Calculated properties

## cubic C (carbon) (space group Fd-3m), (111) facet, 4.1 Å thick hydrogen-passivated film
HSE03 results
conduction band minimum below the vacuum level: 0.89 eV

## monoclinic WSTe (space group Cm), isolated sheet, 1-layer-thick film
PBE+D3(BJ) results
remark: doubtful
conduction band minimum below the vacuum level: 3.70 eV

## hexagonal LiBC (lithium borocarbide) (space group P63/mmc), (11-20) facet, 5.5 Å thick film
PBE0@PBE results
conduction band minimum below the vacuum level: 2.79 eV

## trigonal ordered MgS0.5Se0.5(11-20) surface (space group P3m1), 8.3 Å thick film
PBE+D3(BJ) results
conduction band minimum below the vacuum level: 3.46 eV

## ZnSnSb2 (space group I-42d), (110) surface, 8.8 Å film
AM05 results
conduction band minimum below the vacuum level: 4.25 eV

## Sb2Te3 (antimony telluride), isolated sheet
DFT-PBE results
conduction band minimum below the vacuum level: 4.37 eV

## hexagonal ordered InSe0.5S0.5 (space group P63mc), isolated sheet, 2-layer stack
PBE+D3 results
remark: doubtful
conduction band minimum below the vacuum level: 4.89 eV

## monoclinic ordered Hf0.5Zr0.5Se2 (space group C2/m), isolated sheet, 1-layer-thick film
PBE+D3(BJ) results
conduction band minimum below the vacuum level: 5.09 eV

## 2H-SnS2 (space group P-3m1), sheet, 2 layers
PBE+D3(BJ) results
conduction band minimum below the vacuum level: 5.22 eV
measured: SnS2 (P-3m1): electron affinity 4.16 eV (single crystal, 300 K, slight surface contamination, possible band bending, XPS and IPES)

## SrFI, isolated sheet
DFT (r2SCAN) results
conduction band minimum below the vacuum level: 1.83 eV

## InI, (010) film, about 12 Å thick, with Na for the outermost In
HSE06@PBE results
conduction band minimum below the vacuum level: 2.52 eV

## monoclinic PbSnI4 (space group P2/m), isolated sheet, 1-layer-thick film
HSE06@PBE results
conduction band minimum below the vacuum level: 3.51 eV